Computed values

monoclinic ZrO2 [P21/c], La on Zr's site, charge 0, spin 1/2, about C1 symmetry, nucleus: Zr with 7 O at 2.03 to 2.47 Å, 2.05 Å from the atom with the most spin by DD-PBE0 on HSE06 geometries (remark: a lower, rearranged state exists) -> quadrupole interaction constant eQV_zz/h for zirconium-91 28.6 MHz, integrated spin magnetization in the atom's Voronoi volume -0.015 electrons
ordered Hf0.5Zr0.5O2 [Pc], Cu(Hf) defect, polar orthorhombic phase, Hf and Zr in alternate (001) planes, charge -1, spin 1, about C1 symmetry, nucleus: Zr with 7 O at 2.04 to 2.28 Å, 3.5 Å from the atom with the most spin by PBEsol on HSE06 geometries (remark: not checked against measurements) -> quadrupole interaction constant eQV_zz/h for zirconium-91 -20.9 MHz